Simulation summary

Crystal	Space group	Case	measured	Functional	Remark	Mean electron mass [electron masses]
orthorhombic ordered Sn0.5Ge0.5S	Pmn21	-	-	LDA	doubtful: the k-points may have missed a band edge, or a crossing of bands	0.24
GeSi5C5Sn	R3	-2% biaxial strain in the (0001) plane	-	GGA-PBE	-	0.39
cubic perovskite BaTiO3	-	-0.5% [110] uniaxial strain	unstrained BaTiO3 (phase not stated): electron mass = 10 m_e (smallest effective mass, slightly oxygen-deficient)	GLLB-SC	-	0.76
monoclinic HfTi2SiO8	Pm	-1.5% [010] uniaxial strain	-	GLLB-SC	-	1.46
trigonal PbSbAsO6	P312	-	-	r²SCAN	-	0.38
orthorhombic Rb2S3	Cmc21	biaxial ε∥ = +1%, (100) plane	-	GGA-PBE	-	0.67
BiSbO4	Cmmm	+1.6% biaxial strain in the (001) plane	-	r2SCAN+SOC	-	0.71
tetragonal PbHfO3	I4/m	-	-	mBJ	-	0.47